DFT results

In the lab, C (Fd-3m) shows a bulk modulus of 443 GPa (diamond). With r²SCAN+D4, we obtain for C (space group Fd-3m) a bulk modulus B of 455 GPa.